- AuCrSnS3 in Cmcm, no. 63: r2SCAN cell volume per atom 21 Å3/atom